Computed values

| Formula | Space group | System | Theory | WF [eV] |
|---|---|---|---|---|
| (11-20) rhombohedral SnTi2N surface | R3m, #160 | thickness t = 6.1 Å | hybrid DFT (HSE06) | 3.7 |